DFT results

Compound	Space group	Theory	Remark	Enthalpy of mixing ΔH_mix from the P63/mmc end members Ta2AlC and Zr2AlC [meV per atom]
ZrTaAlC	Imm2	r2SCAN+D3(BJ)-ATM+SOC	doubtful: it includes the strain energy of another functional's geometry	-7.092